First-principles data

[HSE06 hybrid DFT] AsIn2Na2P [P-1]: ρ = 4.037 g cm⁻³, average nearest-neighbor distance = 2.733 Å, cell parameter a = 5.578 Å, b-axis lattice constant = 8.124 Å, unit-cell parameter c = 8.446 Å, mean interatomic distance between phosphorus and its 7 nearest neighbouring atoms = 2.868 Å
[DFT (PBEsol)] TaNb2Mo2Si10 [Fmmm], (001) surface, 11.4 Å film: γ_surf = 2.19 J/m²
[r2SCAN+D3(BJ)-ATM] O2Sr(1 0 0) surface [Immm], 10.5 Å thick film: IP = 3.38 eV
[DFT (PBEsol)] Nb [Im-3m]: near-Fermi-level density of states (DOS, window half-width ≈ 0.4 eV) = 1.406 states/eV per atom